- otherwise clean GaN(10-10) surface, reaction N2H4(g) + H* → N2H3* + H2(g) (exchange with a surface group; the molecule's H atom bonds to the surface group's H atom, and the rest of the molecule stays on the surface) at a surface Ga atom, 1.32 nm² cell: r2SCAN+rVV10 (remark: not checked against measurements) transition-state energy relative to the separated reactants -0.21 eV, reverse activation barrier measured from the adsorbed final state 0.54 eV
- C in-diffusion at Al/Ru-terminated RuAl(110), 1.3 C atoms/nm², from its most stable site up to 2.15 Å deep to that 2.15 to 4.3 Å deep: r2SCAN+rVV10 + harmonic transition-state theory on rescaled rev-vdW-DF2 geometries and vibrations (remark: not checked against measurements; the slab may have a lower magnetic state) log₁₀[k(200 °C)/s⁻¹] -4.5, log₁₀[k(300 °C)/s⁻¹] -1.4, log₁₀[k(400 °C)/s⁻¹] 0.7
- C in Fd-3m, Tc at a substitutional site, net spin 2 μB at charge +1 and 1 μB at charge 0: HISS (remark: such values missed their lab check) vertical transition energy for radiative electron capture, initial charge state +1 4.43 eV, vertical photoionization energy for electron emission from charge state 0 4.50 eV, vertical emission energy for radiative capture of a hole by the defect in charge state 0 1.52 eV, Franck-Condon photoionization energy for hole release from charge +1 1.59 eV
- transition state of the gas-phase protolysis Cu(P(CH3)3)Cp + N2H4 → Cu(P(CH3)3)(NH2NH) + CpH, singlet path: ωB97X-D3(BJ) unsigned imaginary frequency ν_i 302 cm⁻¹, net Hirshfeld charge on the first reactant moiety 0.26 e
- Ni substituting for Si at the Σ5 (310)[001] symmetric tilt grain boundary in fluorite CoSi2, one solute atom per 0.89 nm²: PBEsol (remark: not checked against measurements; the fracture surfaces are metastable) Rice-Wang strengthening energy per solute atom (positive = strengthening, negative = embrittling), solute in its most stable site on either fracture surface -0.57 eV
- surface reaction CCH2CCHCHCC_ads → CCHCHCC_ads + CH2C_ads over Ir(100): rev-vdW-DF2 (remark: this method missed its lab check; the barrier may be too low, as DFT didn't follow the whole path) barrier height from the adsorbed reactant to the transition state 1.17 eV
- gaseous Ru(CO)2(tBu-dad), name: dicarbonyl(1,4-di-tert-butyl-1,4-diazabutadiene)ruthenium: G0W0@ωB97X-D3(BJ)//ωB97X-D3(BJ) (remark: not checked against measurements; a ground state's spin is unsure) negative of the energy of occupied level 7 relative to vacuum, counted from the highest, degenerate levels grouped 10.2 eV, negative of the energy of occupied level 8 relative to vacuum, counted from the highest, degenerate levels grouped 10.5 eV, negative of the energy of occupied level 9 relative to vacuum, counted from the highest, degenerate levels grouped 10.7 eV, negative of the energy of occupied level 10 relative to vacuum, counted from the highest, degenerate levels grouped 11.5 eV, negative of the energy of occupied level 11 relative to vacuum, counted from the highest, degenerate levels grouped 11.8 eV, negative of the energy of occupied level 12 relative to vacuum, counted from the highest, degenerate levels grouped 11.9 eV
- the reaction Co(CO)4* → Co(CO)3* + CO* on Al/Co-terminated CoAl(110) precovered with 17.6 Co per nm², 0.91 nm² cell: RPBE//rev-vdW-DF2 (remark: may include the slab's own magnetism; an adsorbed state may be short-lived; it may split as it lands) barrier height from the adsorbed reactant to the transition state 0.59 eV
- amorphous InZnO_x (In/Zn = 1/2), In atom (bonded to 4 O and 2 H; to 5 O without the defect; 2.00 Å from the defect) at an O vacancy holding two H (charge 0; as two H on metals; the missing O was bonded to 2 In and 2 Zn; nearest metals Zn at 1.9 Å, In at 2.4 Å, Zn at 2.6 Å, In at 2.8 Å and Zn at 3.0 Å): r²SCAN (remark: not checked against measurements; a learned potential made the glass; with the core hole its sign may differ) In 1s BE shift (initial state only) vs. mean In BE of the defect-free film -0.06 eV, In 1s binding energy shift in the initial-state approximation, relative to the same atom without the defect 0.06 eV
- zinc-blende InP, P–H defect pair (P_In–H_i), charge +1, atom: P with 3 P at 2.26 Å, part of the defect: HSE06 ΔSCF on r2SCAN geometries (remark: such values missed their lab check, which had only other elements; one k-point can split like atoms by about 0.3 eV) P 2p core-level shift relative to the perfect crystal 2.12 eV
- h-BN in P63/mmc, O on N's site next to interstitial H, at the measured lattice, charge +1, spin 1/2, about Cs symmetry, nucleus: B with 3 N at 1.44 to 1.46 Å, 2.35 Å from the atom with the most spin, mean of 2 alike: r2SCAN on HSE06 geometries (remark: in a test radical the isotropic part was over 25% off the all-electron value) ¹¹B Fermi contact term A_iso -4.20 MHz, ¹¹B anisotropic hyperfine constant b (A∥ = a + 2b) 1.17 MHz
- amorphous SiO2 with 1.4 free OH per nm², reaction Si(CH3COO)2* + CH3COOH(g) → Si(CH3COO)3* + H* (on O) at a top Si atom (originally bonded to 4 O), 1.45 nm² cell: r2SCAN+rVV10 (remark: not checked against measurements; a state may be metastable; another Si also takes a fifth neighbour, which the equation doesn't show; one patch of a glass that a learned potential made; the site is in a strained three-membered ring; the surface is metastable, as it has a lower form) reaction energy ΔE for taking up the ligand -0.90 eV
- thermal atomic layer deposition of nickel on Ni(111) from Ni(dmap)2 and Zn(C2H5)2, dosed in that order, doses: 10 Pa for 2 s then 100 Pa for 10 s, with 5 s purges, dmap: 1-dimethylamino-2-propoxide: a mean-field microkinetic model on optB88-vdW//rev-vdW-DF2 (worse than guessing on published processes) (remark: this model missed its lab check; the model has no sink for the precursor's carbon, so any that stays limits growth; no growth of Ni, with solid C favoured; that may be false, as this functional puts deposition too far uphill; the outcome rests on a by-product's vapour pressure, which is very unsure) net Ni loading per cycle at T = 100 °C 0.00 atoms/nm²
- CHCHCH on the Si-terminated (110) surface of Mo5Si3: rev-vdW-DF2 Bader net charge Q_ads -1.66 e, ΔΦ upon adsorption (1 adsorbate per 1.01 nm²) -0.41 eV, maximum harmonic vibrational wavenumber of the adsorbate 3058 cm⁻¹
- amorphous Ga-Zn oxide (Ga:Zn = 1:5), 12 O atoms (those within 4 Å of the defect) at interstitial H (charge -1; as H on metal; nearest metals Zn at 1.8 Å, Zn at 1.8 Å, Zn at 2.6 Å, Zn at 2.8 Å and Zn at 2.8 Å): r²SCAN (remark: not checked against measurements; a learned potential made the glass; usually not the lowest form at this charge; without the cell's charged background, about 0.2 eV higher per unit of positive charge) average initial-state O 1s BE shift vs. the same atoms in the defect-free cell -0.18 eV
- MgO in Fm-3m, Mg-site Sc, charge +1: r²SCAN (remark: such values missed their lab check, which had only other elements; the frozen core may make Mg's shifts 10 to 20% too large) initial-state Mg 2p core-level binding-energy shift relative to the perfect crystal, averaged over 10 atoms 3.0 Å from the defect center 0.47 eV
- formation of Mo(NH2)I4* and H* from Mo(NH3)I4* on the Mo/N-terminated β-Mo2N(001) slab: harmonic transition-state theory on rev-vdW-DF2 (remark: this method missed its lab check on barriers; close to its periodic image, so may depend on the cell's size; only an estimate, as no saddle converged; a reactant or product has no intact minimum) log10(k_rev/s⁻¹) at 300 °C, per site at unit coverages -2.6
- amorphous In-Ga oxide (In:Ga = 2:1), O atom (bonded to 3 In and 1 Ga; 3.04 Å from the defect) at interstitial H (charge -1; as a hydroxyl; nearest metals In at 2.1 Å, In at 2.4 Å, In at 2.4 Å, In at 2.7 Å and In at 2.8 Å): LAK on r2SCAN geometries (remark: such values missed their lab check; a learned potential made the glass; the structure isn't a minimum in HSE06; it may ionize in a larger cell; metals trap two of the electrons, and in HSE06 such forms are almost never as stable as charge +1) ¹⁷O NMR quadrupolar coupling parameter C_Q -1.52 MHz
- ZrB2 in P6/mmm, Zr-site Au: RPBE on r2SCAN geometries (remark: not checked against measurements; may not be converged with the cell's size) Au impurity formation energy, referenced to bulk Au and bulk Zr 6.37 eV
- Si2Cl6* dissociation to 2 SiCl3* on NiSi(111) (mixed Ni/Si termination) with a CH2CHCH2 coverage of 1.7 nm⁻², 1.16 nm² cell: harmonic transition-state theory on r2SCAN+rVV10//rev-vdW-DF2 (remark: the same calculation in rev-vdW-DF2 missed its lab check on clean surfaces' barriers; the layer rearranges into a higher form than its reference, and a lower one may exist; DFT didn't follow the whole path; may be too fast, as any rise to the separated fragments isn't counted) log10(k_f/s⁻¹) at 200 °C -2.2, log10(k_f/s⁻¹) at 300 °C 0.3, log10(k_f/s⁻¹) at 400 °C 2.1, log10 of the unblocked reaction probability per gas-surface encounter at 300 °C (no blocking by the layer) -11.4
- SiC in P63mc, 6H polytype, in tension along [10-10], other stresses relaxed: r²SCAN true tensile stress at 1% strain 4.91 GPa, true tensile stress at 2.5% strain 12.1 GPa, true tensile stress at 5% strain 23.0 GPa, true tensile stress at 7.5% strain 32.8 GPa, true tensile stress at 10% strain 41.0 GPa, true tensile stress at 12.5% strain 47.4 GPa
- two-Si-coordinated N dangling bond with extra F near the interface of Si3N4 and the polar faces of GaN, 1.8 Å into the amorphous Si3N4 from interface 2, the N face, (000-1), of GaN against Si3N4: HSE06 (remark: one site in one model; the site was built around H, so may be tight; a lower structure may be missing; the passivant doesn't stay bonded at the defect; the defect moves or rebonds away from this site; not checked against measurements) fluorine binding energy (positive when bound, relative to the free atom) for a charge-conserving reaction at q = -1 3.19 eV, F removal energy referenced to the free atom at E_F = (E_c + E_v)/2 of GaN (positive if bound) 3.19 eV, binding energy with respect to free atomic fluorine for a Fermi level at the GaN conduction-band edge (positive means favourable) 4.62 eV
- monoclinic HfO2, Si–Zr defect pair (Si_Hf–Zr_Hf), charge -1, spin 1/2, about C1 symmetry, nucleus: O with 3 Hf at 2.05 to 2.15 Å, 2.75 Å from the atom with the most spin: r2SCAN on HSE06 geometries ¹⁷O quadrupole coupling constant -0.95 MHz, ∫(ρ↑ − ρ↓) dV over the atom's Voronoi cell 0.035 electrons
- amorphous Ga-Zn oxide (Ga:Zn = 2:1), O atom (bonded to 1 Ga and 2 Zn; 1.95 Å from the defect) at interstitial H (charge +1; as a hydroxyl; nearest metals Zn at 2.4 Å, Zn at 2.5 Å, Ga at 2.6 Å, Zn at 2.7 Å and Ga at 3.0 Å): r²SCAN (remark: not checked against measurements; a learned potential made the glass; includes a lasting rearrangement of the glass; without the cell's charged background, about 0.2 eV higher per unit of positive charge; with the core hole its sign may differ) O 1s BE shift (initial state only) vs. mean O BE of the defect-free film -0.51 eV, O 1s binding energy shift in the initial-state approximation, relative to the same atom without the defect 0.05 eV